Calculated properties

DFT-HSE06 predicts that a Na-for-B substitution in zinc-blende BN (defect charge +1, spin magnetic moment 3 μB) (remark: its small supercell probably lowers the symmetry; from a small supercell, whose images affect the defect strongly) has a Na self-force constant along the softest principal axis of 16.8 eV/Å², an on-site IFC of Na (intermediate axis) of 17.4 eV/Å² and an on-site force constant of Na along the stiffest direction of 18.4 eV/Å².

DFT-r2SCAN gives a substitutional Na impurity in diamond (C) (defect charge +1, spin magnetic moment 2 μB) (remark: rough, as its spin state depends on the k-points) a Na self-force constant along the softest principal axis of 16.1 eV/Å², an on-site IFC of Na (intermediate axis) of 17.5 eV/Å² and an on-site force constant of Na along the stiffest direction of 17.5 eV/Å².